Zn₃MgSe₃Te (R3m, rhombohedral) by DFT-LDA => conduction-band effective mass 0.09 m_0
Na2Li2PbSb2, (10-11) film, about 8 Å thick (on the ordered crystal's own axes), with In for the outermost Li by HSEsol => E_vac − E_CBM 3.6 eV
W2Mo2GeSi7 (Cm), neutral Mo vacancy, 36-atom cell, from the pure elements by GGA-PBEsol => formation energy E_f 3.5 eV
Al₆Ag₆WMoTi₂ (Fmmm, orthorhombic) by rMS-RPBEl => DOS near E_F (about ±0.4 eV) 0.664 states/eV per atom
Al₄InAs₃Sb₂ (Imm2, orthorhombic), (010) slab, 8.4 Å slab by PBEsol+D3 => calculated band gap 0.8 eV
4H-Ge (P63/mmc), (10-11) surface, 7.6 Å film, hydrogen-capped by HSE06 hybrid DFT => E_vac − E_CBM 3.2 eV
InAl4P4As (Imm2), neutral P vacancy (site 2 of 4), 30-atom cell by r2SCAN meta-GGA => cell spin magnetic moment 1 Bohr magnetons, max. atomic spin moment m_s 0.063 Bohr magnetons
ZnCd₃SSe₃ (Pm, monoclinic), gold at the cadmium position (site 1 of 3), 1/12 substitution by MACE-MPA-0+D3(BJ) (machine-learned potential) => substitutional energy 1.6 eV
Pd₄RhCa₅ (P4/mmm, tetragonal), (110) slab, 9.9 Å slab by r2SCAN meta-GGA => γ_surf 0.9 J m⁻²
Sn₂CuAu (P3̄m1, trigonal), neutral tin-site vacancy (next to 6 Au), 36 atoms per supercell, pure elements as reference by GGA-PBEsol (remark: doubtful) => formation energy E_f 1.4 eV
MgAgAs-type SnAuEr by r2SCAN meta-GGA => DOS near E_F (about ±0.2 eV) 2.490 states/eV per atom, mean magnitude of the group velocity on the Fermi surface 0.376 10⁵ m/s, spin polarisation in the vicinity of the Fermi level -95.83 %, max. atomic spin moment m_s 2.888 Bohr magnetons
davemaoite (calcium metasilicate) (Pm3̄m, cubic), palladium at the calcium position, 1/8 substitution by TPSS (remark: doubtful: the cell's symmetry or starting geometry may have kept it from a lower structure) => calculated maximum gap around the Fermi energy 3.619 eV, calculated E_LUMO − E_HOMO 0.000 eV
La2Zn6Ge3 (P-62m), Ga substituting for Zn (7-fold site), 1 in 18 by DFT-LDA (remark: doubtful: it includes the strain energy of another functional's geometry) => substitutional energy 0.3 eV
In₅PtBa (P4/mmm, tetragonal) by GGA-PBEsol => DOS near E_F (about ±0.4 eV) 0.360 states/eV per atom
VHf₃N₄ (Pm3̄m, cubic) by GGA-PBEsol (remark: not the ground state) => bulk modulus 270 GPa
Pd (R-3m), (0001) surface, 13.6 Å film by rVV10 => workfunction 5.5 eV [experiment: Pd (Fm-3m): work function = 4.96 eV (298 K, photoelectric)]
LiPbBr3 (P21/m), Ga substituting for Pb, 1 in 6 by GGA-PBEsol (remark: doubtful: it relaxed to a cell whose proportions differ from the given one's by over 8%) => substitutional energy 1.3 eV
TaYN₂O (Ima2, orthorhombic) by GGA-PBEsol => unit-cell edge length a 7.770 Å, b-axis length 5.586 Å, lattice constant c 5.638 Å, ρ_calc 8.519 g/cm3, average nearest-neighbor distance 2.072 Å, average distance from Ta to its 6 nearest neighbors 2.049 Å
La₅Si₂Sb (Fmmm, orthorhombic), germanium at the silicon position, 1/8 substitution by GGA-PBEsol => substitutional energy -0.3 eV
PuSe (Pm-3m), neutral Se vacancy, 32-atom cell by HSE06 hybrid DFT => cell spin magnetic moment 97.75 Bohr magnetons, max. atomic spin moment m_s 5.397 Bohr magnetons
Al₆MnSi₂ (P6̄2m, hexagonal), (101̄0) slab, 5.9 Å slab by r2SCAN meta-GGA => γ_surf 0.9 J m⁻²
BiCuSrS₃ (Cmcm, orthorhombic) by HSE06 hybrid DFT => calculated maximum gap around the Fermi energy 2.365 eV, calculated E_LUMO − E_HOMO 2.365 eV
V3W6Cr2, (110) film, about 8 Å thick (on the ordered crystal's own axes) by GGA-PBEsol => unit-cell edge length a 2.667 Å, b-axis length 13.83 Å, average nearest-neighbor distance 2.513 Å, separation of the outermost nuclei along the surface normal 7.376 Å
Hg₃Cd₂S₂Te₃ (R3m, rhombohedral), (112̄0) slab, 8.8 Å slab by SCAN+rVV10 => calculated band gap 1.1 eV
Zn₃AuRhIrZr₃ (P3, trigonal), neutral zinc-site vacancy, 27 atoms per supercell, pure elements as reference by DFT-LDA (remark: doubtful: it includes the strain energy of another functional's geometry) => formation energy E_f 2.3 eV
Pb₄Se₃Te (P2₁/m, monoclinic) by SCAN (remark: doubtful: it includes the strain energy of another functional's geometry) => ΔH_f -0.5 eV atom⁻¹
Bi₂AlGa (I4̄2d, tetragonal), (110) slab, 4.5 Å slab by DFT-LDA => ionization potential (IP) 4.6 eV
AgRhGeS4 (Imma), neutral Ge vacancy, 28-atom cell by DD-r²SCANH (remark: doubtful: the moment doesn't fit the electron count, so bands are partly filled on this k-mesh) => calculated maximum gap around the Fermi energy 0.447 eV, calculated E_LUMO − E_HOMO 0.000 eV, cell spin magnetic moment 1.501 Bohr magnetons, max. atomic spin moment m_s 0.354 Bohr magnetons
ZnCuSrGe₂ (P4/nmm, tetragonal) by MACE-MPA-0 (machine-learned potential) => average volume per atom 20 Å³/atom
Al₂Ir₆B, slab model of the (111) surface, film thickness ~9 Å, plane indexed on the ordered lattice by r2SCAN meta-GGA => DOS near E_F (about ±0.2 eV) 0.832 states/eV per atom
Sc6WSb2 (P31m), Mg substituting for Sc (11-fold site), 1 in 18 by HSE06 hybrid DFT (remark: doubtful: it includes the strain energy of another functional's geometry) => substitutional energy 1.0 eV
RhV₃Ta₄ (P4/mmm, tetragonal), molybdenum at the vanadium position (site 3 of 3), 1/12 substitution by GGA-PBEsol => DOS near E_F (about ±0.4 eV) 1.028 states/eV per atom